Simulation summary

Compound & Symmetry & Case & Theory & Result \\
\hline
Ga$_{8}$Ge (gallium germanide) & C2/m & - & BEEF-vdW & electronic DOS in a window of about ±0.4 eV centered on the Fermi energy 0.402 states/eV per atom \\
Ti4N3 & R-3m & (11-20) surface, 7.4 Å film & HSE06 & electronic DOS in a window of about ±0.2 eV centered on the Fermi energy 0.300 states/eV per atom \\